Calculated properties

[PW91] orthorhombic GeSiW (001) surface (space group Cmcm, no. 63), 11.5 Å thin film (remark: doubtful: it includes the strain energy of another functional's geometry): γ_surf = 1.84 J/m²
[GGA-PBEsol] BaSi2 (space group P6/mmm), (11-20) surface, 4.1 Å film: γ_surf = 0.69 J/m²
[GGA-PBE] neighborite (sodium magnesium fluoride), (100) surface, 5.5 Å thin film (remark: doubtful: it includes the strain energy of another functional's geometry): γ_surf = 0.68 J/m²
[PW91] trigonal CuS2Sc (11-20) surface (space group P3m1, no. 156), 3.8 Å thin film (remark: doubtful: it includes the strain energy of another functional's geometry): γ_surf = 0.52 J/m²
[PET-OMat-S (machine-learned potential)] orthorhombic Cl2F2MnZn (100) surface (space group Cmmm, no. 65), 10.2 Å thin film: γ_surf = 0.22 J/m²
[revPBE] rhombohedral TiW4 (0001) surface (space group R-3m, no. 166), 13.8 Å thin film (remark: doubtful: it includes the strain energy of another functional's geometry): γ_surf = 3.34 J/m²
[GGA-PBEsol] MnP-type nickel monosilicide (001) surface (space group Pnma, no. 62), 11.2 Å thin film (remark: doubtful: it includes the strain energy of another functional's geometry): γ_surf = 2.26 J/m²
[LDA] wurtzite magnesium telluride (11-20) surface (space group P63mc, no. 186), 20.5 Å thin film (remark: doubtful: it includes the strain energy of another functional's geometry): γ_surf = 0.39 J/m²
[PBE+rVV10L] D022-Ga3Ti (100) surface, 7.6 Å thin film (remark: doubtful: it includes the strain energy of another functional's geometry): γ_surf = 1.68 J/m²
[PET-OMat-S (machine-learned potential)] rhombohedral ordered In0.8Al0.2P (11-20) surface (space group R3m, no. 160), 4.1 Å thin film: γ_surf = 0.49 J/m²
[GGA-PBE] δ-Al3Ni2 (10-10) surface, 3.5 Å thin film: γ_surf = 2.11 J/m²
[GGA-PBE] HfZr3 (space group P-6m2), (11-20) surface, 7.9 Å film (remark: doubtful: it includes the strain energy of another functional's geometry): γ_surf = 1.70 J/m²